r²SCAN run on ordered CdS0.25Se0.75 (Pm) finished: ΔEf = -0.78 eV per atom
PET-OMat-S (machine-learned potential) run on LiCdN (R3m) finished: ΔEf = -0.22 eV per atom